First-principles data

## a-InGaZnO4, O atom (bonded to 1 In, 1 Ga and 2 Zn; 2.49 Å from the defect) at interstitial H (charge +1; as a hydroxyl; nearest metals Ga at 2.4 Å, Zn at 2.5 Å, Zn at 2.7 Å, Zn at 2.8 Å and Ga at 3.0 Å)
HSE06 on r2SCAN geometries results
remark: such values missed their lab check; a learned potential made the glass
¹⁷O quadrupolar coupling constant C_Q: -3.09 MHz